crystal	symmetry	method	average hole effective mass [mₑ]
ZnIn<sub>2</sub>SnP<sub>4</sub>	I-4	r2SCAN, without spin-orbit coupling, averaged at 300 K, over all directions	0.45